Computed values

CdF2 (Pnma), (010) biaxial strain, ε = +3%
functional: HSE
lattice constant a: 6.023 Å
lattice constant b: 3.549 Å
lattice constant c: 7.263 Å
density: 6.436 g/cm³
mean distance to the nearest neighbour: 2.335 Å
shortest distance from F to its first shell of neighbours: 2.329 Å
experiment: unstrained CdF2 (Fm-3m): density 6.33 g/cm³ (298 K)